First-principles data

PBEsol gives Sr2NiO2Cl2 in I4/mmm (spins alternating (101) planes) a mass density of 4.702 g cm⁻³ and a mean NN distance of 2.399 Å.